First-principles data

With HSE06, we obtain for Cu₃SbSe₄ (space group Fmm2, #42) a theoretical energy gap of 0.00 eV. As measured, Cu3SbSe4 (I-42m) has a band gap of 0.31 eV (298 K).
With HSE06, we obtain for Cu₂GeSe₂Te (space group Imm2, #44) (remark: doubtful) a theoretical energy gap of 0.58 eV.
With r2SCAN, we obtain for Zr3TiSb4 (space group P3m1) a theoretical energy gap of 0.00 eV.
With r2SCAN, we obtain for La₄Ir₃Cu (space group Pmm2, #25) a theoretical energy gap of 0.00 eV.
With HSE06, we obtain for ZnInGeAs3 (space group Cm) (+1.5% biaxial strain in the (001) plane) (remark: doubtful) a theoretical energy gap of 0.23 eV.
Calculations on W3S2Se2Te2 (space group P3m1) (P3m1 order with 8% unlike pairs) with HSE06+D3(BJ) yield a theoretical energy gap of 1.06 eV.
With HSE06, we obtain for In₃NAsSb (space group Cm, #8) a theoretical energy gap of 0.00 eV.
Calculations on YIrAgAl₅ (space group C2/m, #12) with HSE06 yield a theoretical energy gap of 0.00 eV.